| compound | space group | functional | result |
|---|---|---|---|
| InCo2Nb2Sb | No. 122 | r2SCAN meta-GGA | electron DOS effective mass 1.9 m0; electron effective density of states (Nc) at room temperature 6.6e+19 cm^-3; energy separation to the next conduction band 0.00 eV; hole effective mass 0.53 m0; hole DOS effective mass 0.98 m0; VB effective density of states at room temperature 2.4e+19 cm^-3 |
| Re2NaRbO8 | No. 12 | r2SCAN meta-GGA | electron DOS effective mass 12 m0; electron effective density of states (Nc) at room temperature 9.8e+20 cm^-3; energy separation to the next conduction band 0.00 eV; hole effective mass 5.0 m0; hole DOS effective mass 12 m0; VB effective density of states at room temperature 1.1e+21 cm^-3 |
| CsNbO3 | P21/c | r2SCAN meta-GGA | electron DOS effective mass 6.2 m0; electron effective density of states (Nc) at room temperature 3.8e+20 cm^-3; energy separation to the next conduction band 0.00 eV; hole effective mass 6.9 m0; hole DOS effective mass 8.0 m0; VB effective density of states at room temperature 5.7e+20 cm^-3 |
| Na2SbF5 | P212121 | r2SCAN meta-GGA | electron DOS effective mass 3.7 m0; electron effective density of states (Nc) at room temperature 1.8e+20 cm^-3; energy separation to the next conduction band 0.00 eV; hole effective mass 8.9 m0; hole DOS effective mass 11 m0; VB effective density of states at room temperature 8.7e+20 cm^-3 |
| SnNa3K3Br8 | No. 166 | r2SCAN+rVV10 | electron DOS effective mass 0.91 m0; electron effective density of states (Nc) at room temperature 2.2e+19 cm^-3; energy separation to the next conduction band 0.56 eV; hole effective mass 2.6 m0; hole DOS effective mass 8.0 m0; VB effective density of states at room temperature 5.7e+20 cm^-3 |
| Pt3Cs2Po4 | No. 69 | r2SCAN+rVV10 | electron DOS effective mass 1.1 m0; electron effective density of states (Nc) at room temperature 2.9e+19 cm^-3; energy separation to the next conduction band 0.43 eV; hole effective mass 0.64 m0; hole DOS effective mass 1.2 m0; VB effective density of states at room temperature 3.3e+19 cm^-3 |
| BiCuPdTe3 | P212121 | r2SCAN+rVV10 | electron DOS effective mass 0.62 m0; electron effective density of states (Nc) at room temperature 1.2e+19 cm^-3; energy separation to the next conduction band 0.00 eV; hole effective mass 0.78 m0; hole DOS effective mass 3.1 m0; VB effective density of states at room temperature 1.4e+20 cm^-3 |
| C4H20FO4P | No. 88 | r2SCAN+rVV10 | electron DOS effective mass 0.54 m0; electron effective density of states (Nc) at room temperature 1e+19 cm^-3; energy separation to the next conduction band 1.04 eV; hole DOS effective mass 40 m0; VB effective density of states at room temperature 6.5e+21 cm^-3; splitting of the top two valence bands 0.00 eV |
| TiTl2Cl4F2 | No. 12 | r2SCAN+rVV10 | electron DOS effective mass 3.4 m0; electron effective density of states (Nc) at room temperature 1.6e+20 cm^-3; energy separation to the next conduction band 0.68 eV; hole effective mass 1.5 m0; hole DOS effective mass 3.9 m0; VB effective density of states at room temperature 1.9e+20 cm^-3 |
| BaSe3 | No. 113 | r2SCAN+rVV10 | electron DOS effective mass 0.85 m0; electron effective density of states (Nc) at room temperature 2e+19 cm^-3; energy separation to the next conduction band 0.11 eV; hole effective mass 2.0 m0; hole DOS effective mass 3.2 m0; VB effective density of states at room temperature 1.5e+20 cm^-3 |
| C19H15N2P | No. 2 | r2SCAN+rVV10 | electron DOS effective mass 4.1 m0; electron effective density of states (Nc) at room temperature 2.1e+20 cm^-3; energy separation to the next conduction band 0.14 eV; hole effective mass 11 m0; hole DOS effective mass 9.9 m0; VB effective density of states at room temperature 7.8e+20 cm^-3 |
| HfP2O7 | Pa-3 | r2SCAN meta-GGA | electron DOS effective mass 2.2 m0; electron effective density of states (Nc) at room temperature 8.2e+19 cm^-3; energy separation to the next conduction band 0.00 eV; hole effective mass 9.9 m0; hole DOS effective mass 21 m0; VB effective density of states at room temperature 2.4e+21 cm^-3 |
| C5H5BBrNO2 | No. 14 | r2SCAN+rVV10 | electron DOS effective mass 2.5 m0; electron effective density of states (Nc) at room temperature 1e+20 cm^-3; energy separation to the next conduction band 0.00 eV; hole effective mass 2.2 m0; hole DOS effective mass 3.0 m0; VB effective density of states at room temperature 1.3e+20 cm^-3 |
| MnAgKCl4 | No. 11 | r2SCAN+U+rVV10 | electron DOS effective mass 0.47 m0; electron effective density of states (Nc) at room temperature 8.1e+18 cm^-3; energy separation to the next conduction band of the same spin 0.81 eV; hole effective mass 3.9 m0; hole DOS effective mass 7.6 m0; VB effective density of states at room temperature 5.2e+20 cm^-3 |
| I2BrCl | No. 36 | r2SCAN+rVV10 | electron DOS effective mass 5.3 m0; electron effective density of states (Nc) at room temperature 3e+20 cm^-3; energy separation to the next conduction band 0.00 eV; hole effective mass 2.9 m0; hole DOS effective mass 6.1 m0; VB effective density of states at room temperature 3.8e+20 cm^-3 |
| PaK2I2Br4 | No. 12 | r2SCAN+rVV10 | electron DOS effective mass 5.4 m0; electron effective density of states (Nc) at room temperature 3.1e+20 cm^-3; energy separation to the next conduction band of the same spin 0.00 eV; spin splitting between the conduction band edges 0.51 eV; hole DOS effective mass 22 m0; VB effective density of states at room temperature 2.6e+21 cm^-3 |
| CdCa2BaCl8 | No. 10 | r2SCAN+rVV10 | electron DOS effective mass 0.65 m0; electron effective density of states (Nc) at room temperature 1.3e+19 cm^-3; energy separation to the next conduction band 1.30 eV; hole effective mass 6.9 m0; hole DOS effective mass 10 m0; VB effective density of states at room temperature 8.4e+20 cm^-3 |
| ZrSc2Na2Se6 | No. 12 | r2SCAN+rVV10 | electron DOS effective mass 1.8 m0; electron effective density of states (Nc) at room temperature 5.8e+19 cm^-3; energy separation to the next conduction band 0.21 eV; hole effective mass 0.52 m0; hole DOS effective mass 1.2 m0; VB effective density of states at room temperature 3.4e+19 cm^-3 |
| RbTlMgCl4 | P21/m | r2SCAN+rVV10 | electron DOS effective mass 1.6 m0; electron effective density of states (Nc) at room temperature 4.9e+19 cm^-3; energy separation to the next conduction band 0.23 eV; hole effective mass 2.3 m0; hole DOS effective mass 5.2 m0; VB effective density of states at room temperature 2.9e+20 cm^-3 |
| Co2KSbCl8 | No. 148 | r2SCAN+U+rVV10 | electron DOS effective mass 16 m0; electron effective density of states (Nc) at room temperature 1.6e+21 cm^-3; energy separation to the next conduction band of the same spin 0.18 eV; hole effective mass 7.2 m0; hole DOS effective mass 11 m0; VB effective density of states at room temperature 8.7e+20 cm^-3 |
| BaBi(BF4)F6 | Pnma | r2SCAN meta-GGA | electron DOS effective mass 2.1 m0; electron effective density of states (Nc) at room temperature 7.8e+19 cm^-3; energy separation to the next conduction band 0.05 eV; hole DOS effective mass 18 m0; VB effective density of states at room temperature 1.8e+21 cm^-3; splitting of the top two valence bands 0.00 eV |
| C11H8N4 | No. 11 | r2SCAN+rVV10 | electron DOS effective mass 1.5 m0; electron effective density of states (Nc) at room temperature 4.5e+19 cm^-3; energy separation to the next conduction band 0.27 eV; hole effective mass 3.9 m0; hole DOS effective mass 5.1 m0; VB effective density of states at room temperature 2.9e+20 cm^-3 |
| AcNaO2 | No. 141 | r2SCAN meta-GGA | electron DOS effective mass 0.39 m0; electron effective density of states (Nc) at room temperature 6.1e+18 cm^-3; energy separation to the next conduction band 2.20 eV; hole effective mass 1.2 m0; hole DOS effective mass 4.6 m0; VB effective density of states at room temperature 2.5e+20 cm^-3 |
| TcNaK2O4 | No. 82 | r2SCAN meta-GGA | electron DOS effective mass 2.1 m0; electron effective density of states (Nc) at room temperature 7.8e+19 cm^-3; energy separation to the next conduction band 0.90 eV; hole effective mass 9.3 m0; hole DOS effective mass 10 m0; VB effective density of states at room temperature 8.3e+20 cm^-3 |